Formula; Space group; System; Theory; Result
Tb2Fe12As7; P-6; double counting: fixed, bands: r2scan, kelvin: 600; r2SCAN+DMFT at 600 K with a fixed double counting; "relative change in resistivity for a tenfold reduction in the assumed scattering rate 1 %; DMFT power factor in the paramagnetic state at 600 K 0.3 μW/(cm K²); paramagnetic DMFT electronic thermal conductivity at 600 K 7.1 W/m·K"
Y4Cr2NbSbO14; P2221; -; r2SCAN+U, quasi-harmonic to first order; "r2SCAN+U mean linear CTE at 300 K 8.1 ppm/°C; average linear CTE (300–1000 K, r2SCAN+U) 9.4 ppm/°C; mode-averaged Gruneisen parameter ⟨γ⟩ at T = 300 K calculated with r²SCAN+U 1.69; isochoric thermal pressure coefficient γ_V at 300 K from r2SCAN with a Hubbard U correction 4.41 MPa/K"